Task: estimate the HSE06 hybrid DFT result for the Fᵢ–Ti_Hf center in monoclinic HfO₂ (charge -2, spin 1/2, about C1 symmetry, nucleus: Hf with 7 O at 2.01 to 2.32 Å, 3.72 Å from the atom with the most spin) (remark: hardly checked against measurements for such a metal; the isotropic part lacks core polarization).
Answer: principal component of A(¹⁷⁷Hf) with the smallest absolute value 7.85 MHz, ¹⁷⁷Hf principal hyperfine coupling constant (middle by magnitude) 8.07 MHz and ¹⁷⁷Hf principal hyperfine coupling constant (largest in magnitude) 9.41 MHz